Simulation summary

With RPBE, we obtain for an ordered alloy with In on 1 of 16 Cu sites in Cu (space group Fm-3m) (neutral Cu15In cell of symmetry Im-3m, in tension along [110], other stresses relaxed) (remark: not checked against measurements; earlier instabilities weren't tested) an ideal tensile strength σ_ideal at the first Cauchy stress maximum of 3.51 GPa, an ε_eng at peak tensile stress of 6.2 % and a solute-induced relative change in the host's ideal strength in tension of -20.9 %.

Calculations on Fe on Ga's site next to Zn on Ga's site in β-Ga2O3 (space group C2/m) (charge +2, spin 3, on the Ga site with 4 O at a mean 1.84 Å and the Ga site with 6 O at a mean 2.00 Å, about C1 symmetry, nucleus: O with 2 Ga at 1.82 to 1.96 Å and 1 Fe at 1.98 Å, 1.98 Å from the atom with the most spin) with HSE06 hybrid DFT (remark: the ground state is unsure) yield a site-projected net spin of p character (PAW sphere) of 0.135 electrons.